Computed values

Within the study of a defect (r²SCAN+rVV10, against HSE06's band edges), a H interstitial defect (H_i) in tetragonal Pb2InBr5 (No. 140) is found to have a defect formation energy at mid-gap under the most favorable growth conditions of 1.74 eV.